Computed values

Q: What does DFT-HSE06 give for antisite erbium on the potassium sublattice in K₃ErSi₃O₈(OH)₂ in Pnma, No. 62 (site 4c at 0.13 0.25 0.08) (remark: further charges may be stable; 4f levels left out)?
A: The (2+/+) charge transition level above the VBM is 5.35 eV, the (2+/+) charge transition level below the CBM is 1.19 eV, the (+/0) charge transition level above the VBM is 6.22 eV and the (+/0) charge transition level below the CBM is 0.31 eV.

Q: What does DFT-r2SCAN give for a neutral yttrium vacancy in YCo₄B in P6/mmm, No. 191 (site 1a at 0 0 0, Y-rich)?
A: The defect formation enthalpy ΔHf is 3.45 eV.

Task: estimate the r2SCAN+rVV10 result for EuYbH₂I₂ in P4mm, No. 99.
Answer: μ_0M_s 0.57 T

Task: estimate the r2SCAN+rVV10 with HSE06 band edges result for fluorine on a lattice site in t-tellurium.
Answer: (+/0) charge transition level above the VBM 0.14 eV, (+/0) charge transition level below the CBM 0.47 eV, (0/-) charge transition level above the VBM 0.20 eV and (0/-) charge transition level below the CBM 0.40 eV

Task: estimate the CCSD(T) embedded in RPA+ result for N migration by the interstitial mechanism in BAs (zinc-blende, charge +1) (remark: The program warned of gap_may_close; The region's orbitals weren't clearly set apart from the rest in both structures, so the two regions may not be alike; this method missed its lab check).
Answer: 3D migration barrier 1.59 eV

Q: What does DFT-r2SCAN give for the (010) surface plane of Ti₅CN₄ in Immm, No. 71 (top layer Ti₅CN₄, then Ti₅CN₄)?
A: The shift of the outer Ti atoms toward the vacuum, relative to the slab midplane is -0.11 Å, the shift of the outer C atoms toward the vacuum, relative to the slab midplane is 0.07 Å and the shift of the outer N atoms toward the vacuum, relative to the slab midplane is 0.03 Å.

Q: What does DFT-HSE06 give for a complex of a gallium vacancy and fluorine at the nitrogen position in wurtzite gallium(III) nitride (remark: another spin is within 0.1 eV)?
A: The total magnetic moment in charge state +2 is 1 μ_B and the total magnetic moment in charge state +1 is 2 μ_B.

Task: estimate the r2SCAN+rVV10 with HSE06 band edges result for Sr₂ZnP₂ in Cmc2₁, No. 36.
Answer: p-type doping limit above the VBM -0.26 eV and n-type Fermi-level limit below the conduction band edge 0.13 eV

Q: What does DFT-r2SCAN give for the (001) surface plane of melilite-type dibarium magnesium disilicate (top layer 2 Ba, then 2 O)?
A: The shift of the outer Ba atoms toward the vacuum, relative to the slab midplane is -0.38 Å.

Task: estimate the r2SCAN with HSE06 band edges result for molybdenum at the silicon position in sinoite (disilicon dinitride oxide) (remark: further charges may be stable).
Answer: emission FWHM at 300 K for electron capture in charge state +1 0.70 eV

Q: What does r2SCAN with HSE06 band edges give for Zr on Bi's site in Bi2(SeO3)3 in P21/c (site 4e at 0.33 0.13 0.69, in the growth that favours it most) (remark: further charges may be stable)?
A: The formation energy (charge +1, Fermi level at VBM) is -1.28 eV.

Task: estimate the r2SCAN with HSE06 band edges result for antisite yttrium on the niobium sublattice in tetragonal yttrium orthoniobate (remark: further charges may be stable).
Answer: (+/-) charge transition level above the VBM 1.05 eV and (+/-) charge transition level below the CBM 4.40 eV